Computed values

Within r2SCAN+rVV10, an N atom (in C5H9N2, which has no bond to the surface; bonded to 3 C; one of 2 alike) of reacted 1,3-dimethylimidazol-2-ylidene (turned into C5H9N2 (with H from the slab, with no bond to the surface)) on Si(100)-(2×1), with one OH and one H on each dimer, and every OH on the same side of the row (coverage 0.85 per nm²) (remark: other products may be lower) is found to have a shortest N–C bond length of 1.33 Å, a largest bond length d(N–C) of 1.46 Å and a vertical distance above the highest heavy atom of the adsorbate-free surface of 1.7 Å.
Within r2SCAN+rVV10, an N atom (bonded to 2 C and Ta; one of 2 alike) of intact adsorbed Ta(NMe2)5 on uncovered (110) face of molybdenum (adsorbed at a surface density of 0.89 × 10¹⁴ per cm²) (remark: partly dissociated, with a bond stretched by over 18%; at best metastable, as a reacted form is lower) is found to have a shortest N–C bond length of 1.44 Å, a largest bond length d(N–C) of 1.45 Å, a N–Ta bond length of 2.05 Å and a vertical distance above the highest heavy atom of the adsorbate-free surface of 4.5 Å.